Calculated properties

Ta4NbMoC3 [P3m1, trigonal], neutral V_Mo, 36 atoms per supercell | hybrid DFT (HSE06) | mean density of states in a window of roughly ±0.4 eV centred on EF 0.261 states/eV per atom
Mg3Ge2 [P43212], Si substituting for Ge, 1 in 16 | hybrid DFT (HSE06) | mean density of states in a window of roughly ±0.4 eV centred on EF 0.235 states/eV per atom
Ti3Pt [Pm-3n, cubic], Lu_Pt, 1 of 8 replaced | DFT (r2SCAN) | mean density of states in a window of roughly ±0.4 eV centred on EF 1.136 states/eV per atom
Ba4Ni [Fdd2, orthorhombic], neutral V_Ba (14-fold site), 30 atoms per supercell | DFT (PBEsol) | mean density of states in a window of roughly ±0.4 eV centred on EF 1.017 states/eV per atom
ScTaRuIr [F-43m, cubic], Mo_Ta, 1 of 8 replaced | r2SCAN+SOC | mean density of states in a window of roughly ±0.4 eV centred on EF 0.793 states/eV per atom
Pd2Ge [P31m, trigonal] | r2SCAN+SOC | mean density of states in a window of roughly ±0.4 eV centred on EF 0.226 states/eV per atom
ScIr2In [P4/mmm], neutral In vacancy, 32-atom cell | hybrid DFT (HSE06) | mean density of states in a window of roughly ±0.4 eV centred on EF 0.291 states/eV per atom
TaMo3Ge4Si4 [Pm, monoclinic], Al_Si (next to 3 Ge, 3 Mo, 2 Si and 2 Ta), 1 of 8 replaced | DFT (PBEsol) | mean density of states in a window of roughly ±0.4 eV centred on EF 0.311 states/eV per atom
Y12Ni6Sn [Im-3, cubic], Pt_Ni, 1 of 12 replaced | r2SCAN-L | mean density of states in a window of roughly ±0.4 eV centred on EF 0.836 states/eV per atom
TaSn4S6Se4 [P3m1, trigonal], In_Sn (site 2 of 4), 1 of 12 replaced | r2SCAN+D3(BJ) | mean density of states in a window of roughly ±0.4 eV centred on EF 0.394 states/eV per atom
Rh2Au3Zn4 [P-3m1], neutral Au vacancy (next to 3 Au, 4 Rh and 7 Zn), 36-atom cell | hybrid DFT (HSE06) | mean density of states in a window of roughly ±0.4 eV centred on EF 0.210 states/eV per atom
Ti3Nb3Al10 [Cmmm, orthorhombic], neutral V_Al (next to 6 Al, 2 Nb and 4 Ti), 32 atoms per supercell | rMS-RPBEl | mean density of states in a window of roughly ±0.4 eV centred on EF 0.568 states/eV per atom